First-principles data

Formula	Symmetry	System	Method	Result
triclinic As3 In6 P1 Sb2	P1	-	HSE06	calculated direct band gap 0.57 eV; calculated band gap with SOC 0.42 eV
(111)-oriented orthorhombic Ag2 Cr1 O4 surface	Fddd	ISPIN = 1	r2SCAN	specific surface energy 0.4 J/m^2
Y6Ir2O	P21/c	-	r2SCAN	elongation of the Wulff shape 1.01; flatness of the Wulff polyhedron 1.1; fraction of the Wulff shape covered by the predominant {hkl} family 15 %; ⟨γ⟩_Wulff 1.13 J/m^2; E$_{form}$ (5 nm NP) -1.013 eV per atom; equilibrium crystal shape (ECS) sphericity Ψ 0.95
rhombohedral Al6 Cu7 In1 O14	R$\bar{3}$	-	DD-RSH-CAM with spin-orbit coupling	calculated band gap 4.1 eV
rhombohedral Au4 C3 Ti4	R$\bar{3}$m	-	r2SCAN	mass density 11.21 g/cm3; energy relative to the most stable decomposition products 8 meV/atom; cohesive energy of the solid 5.69 eV per atom; DOS at E$_{F}$ 0.27 per eV per atom
trigonal Hf5 Li13 N12 Sc1	P31m	-	r2SCAN	formation energy from the elements -1.3 eV per atom
rhombohedral Al1 O12 Ti3 Y1 Zn3	R$\bar{3}$	-	r2SCAN	mass density 5.35 g/cm3; energy relative to the most stable decomposition products 76 meV/atom; cohesive energy of the solid 5.85 eV per atom
pyrochlore Y2Ge2O7	Fd-3m	neutral O vacancy, O-rich	r2SCAN	formation energy E$_{f}$ 5.5 eV
tetragonal Hf12 N13	I4/m	-	r2SCAN	atomic volume 12 Å³ per atom
Ac2TeSe	P63/mmc	-	r²SCAN+rVV10	bulk elastic modulus 62 GPa
tetragonal Fr2 O10 Sr2 Ta3	I4/mmm	-	r²SCAN+rVV10	atomic volume 16 Å³ per atom
rhombohedral Al2 B4 Sc1	R$\bar{3}$m	-	r2SCAN	calculated band gap 0.0 eV
Cs2HfI6	Fm-3m	-	HSE06+D3	calculated direct band gap 2.98 eV; calculated band gap with SOC 2.72 eV; mass density 5.37 g/cm3; energy relative to the most stable decomposition products -68 meV/atom
FeCo8	I4/mmm	-	r2SCAN	magnetic moment per atom 1.9 μB per atom
Fe2CoSn	Cmcm	(110) surface	r2SCAN	work function 4.6 eV
K2Zn2PdO4	P42/m	-	a learned potential, on slabs that it relaxed and DFT didn't	mean surface energy γ of the equilibrium morphology (slabs relaxed by ML force field, not by DFT) 0.64 J/m^2; relative area of the predominant {hkl} family on the equilibrium crystal shape (ECS), from MLIP-optimized slabs without DFT reoptimization 57 %; flatness of the equilibrium crystal shape from slabs relaxed with a machine-learning potential rather than DFT 1; elongation of the Wulff polyhedron based on surface slabs relaxed by a machine-learned force field instead of DFT 1.6; Wulff particle sphericity Ψ (surface slabs relaxed by a machine-learning force field, not DFT) 0.88